formula, method, remark, result, experimental value
monolayer WSi2N4 on NiTe2, r2SCAN+rVV10 with HSE06 band edges, "this method failed a lab check: a barrier's change between two contacts, against spectra", electron barrier 1.58 eV; hole barrier 1.11 eV, -
Pt(111)/MoS2 monolayer, r2SCAN+rVV10 with HSE06 band edges, "this method failed a lab check: a barrier's change between two contacts, against spectra", electron barrier 0.896 eV; hole barrier 1.18 eV, -
monoclinic HfO2(11-1) contacted by orthorhombic Nb2B3(010), r2SCAN+rVV10 with HSE06 band edges, this method failed a lab check: a barrier's change between two metals on one substrate, electron barrier 1.41 eV; hole barrier 4.25 eV, -
SiO2(101) [I-42d] contacted by trigonal Ti6O(0001), r2SCAN+rVV10 with HSE06 band edges, this method failed a lab check: a barrier's change between two metals on one substrate, electron barrier 2.49 eV; hole barrier 5.34 eV, -
"cubic ZnS(111)B contacted by rhombohedral PdCoO2(0001), lattice match 2", r2SCAN+rVV10 with HSE06 band edges, this method failed a lab check: a barrier's change between two metals on one substrate, electron barrier 1.78 eV; hole barrier 1.62 eV, -
I4/mcm CoSn2(110) on Fm-3m HgF2(100), r2SCAN+rVV10 with HSE06 band edges, this method failed a lab check: a barrier's change between two metals on one substrate, electron barrier 0.0138 eV; hole barrier 2.47 eV, -
cubic RbCl(100) contacted by monoclinic Ta2Te3(20-1), r2SCAN+rVV10 with HSE06 band edges, this method failed a lab check: a barrier's change between two metals on one substrate, electron barrier 3.95 eV; hole barrier 2.35 eV, -
cubic ZnAl2O4(110) contacted by cubic Ag(110), r2SCAN+rVV10 with HSE06 band edges, this method failed a lab check: a barrier's change between two metals on one substrate, electron barrier 2.02 eV; hole barrier 4.01 eV, -
In(101) on a Hf-terminated SrHfO3(101) substrate, r2SCAN+rVV10 with HSE06 band edges, -, electron barrier 2.19 eV, -
Rh/Si(100) Schottky contact, r2SCAN with HSE06 band edges, -, electron barrier 0.579 eV; hole barrier 0.540 eV, "Rh on Si: Schottky barrier for electrons 0.72 eV (300 K, n-type, highest reported value)"
P4/nmm ZrS(001) on F-43m ZnS(100), r2SCAN+rVV10 with HSE06 band edges, this method failed a lab check: a barrier's change between two metals on one substrate, electron barrier 1.30 eV; hole barrier 2.10 eV, -
Mg on InAs(110), r2SCAN with HSE06 band edges, this method failed a lab check: a barrier's change between two contacts on one III–V crystal; this method failed a lab check: a barrier's change between two nitrides or other such compounds on Si or Ge, electron barrier -0.692 eV; hole barrier 0.941 eV, -
tetragonal YPO4(100) contacted by monoclinic MoTe2(001), r2SCAN+rVV10 with HSE06 band edges, this method failed a lab check: a barrier's change between two metals on one substrate, electron barrier 4.13 eV; hole barrier 3.75 eV, -
Ru(0001) on a LaAlO3(10−10) substrate, r2SCAN+rVV10 with HSE06 band edges, -, electron barrier 2.30 eV, -
cubic NaCl(100) contacted by tetragonal Zr3Te(110), r2SCAN+rVV10 with HSE06 band edges, this method failed a lab check: a barrier's change between two metals on one substrate, electron barrier 1.34 eV; hole barrier 5.34 eV, -
tetragonal MgGeAs2(110) contacted by hexagonal Ti(10-11), r2SCAN+rVV10 with HSE06 band edges, this method failed a lab check: a barrier's change between two metals on one substrate, electron barrier 0.372 eV; hole barrier 1.14 eV, -
hexagonal LiNbO2(0001) contacted by hexagonal V2AlC(0001), r2SCAN+rVV10 with HSE06 band edges, this method failed a lab check: a barrier's change between two metals on one substrate, electron barrier 2.19 eV; hole barrier 0.171 eV, -
cubic GaSb(100) contacted by cubic BaMoO3(100), r2SCAN+rVV10 with HSE06 band edges, this method failed a lab check: a barrier's change between two metals on one substrate, electron barrier 0.608 eV; hole barrier 0.00655 eV, -
"cubic CuI(111)A contacted by hexagonal Ti(0001), lattice match 2", r2SCAN+rVV10 with HSE06 band edges, this method failed a lab check: a barrier's change between two metals on one substrate, electron barrier 0.648 eV; hole barrier 1.91 eV, -
Rh2Si/InGaAs2(110) Schottky contact, r2SCAN with HSE06 band edges, this method failed a lab check: a barrier's change between two contacts on one III–V crystal; this method failed a lab check: a barrier's change between two nitrides or other such compounds on Si or Ge, electron barrier -0.203 eV; hole barrier 0.722 eV, -
tetragonal Ga2AsP(100) [zincblende (110)] contacted by cubic PrCd(110), r2SCAN+rVV10 with HSE06 band edges, this method failed a lab check: a barrier's change between two metals on one substrate; 4f levels left out, electron barrier 0.829 eV; hole barrier 0.931 eV, -
"cubic RbI(110) contacted by cubic Pt(111), lattice match 4", r2SCAN+rVV10 with HSE06 band edges, this method failed a lab check: a barrier's change between two metals on one substrate, electron barrier 2.35 eV; hole barrier 2.26 eV, -
P213 RhSi(100) on I-42m Zr3GeO8(101), r2SCAN+rVV10 with HSE06 band edges, this method failed a lab check: a barrier's change between two metals on one substrate, electron barrier 1.92 eV; hole barrier 3.80 eV, -
"Fm-3m Ag(111) on F-43m BAs(111)A, fit 3", r2SCAN+rVV10 with HSE06 band edges, this method failed a lab check: a barrier's change between two metals on one substrate, electron barrier 1.26 eV; hole barrier 0.494 eV, -